DFT results

Q: What does r²SCAN+U give for FeHfO$_6$Sr$_2$ [P4/mmm, No. 123]?
A: The site moments (Fe) is 3.44 μB.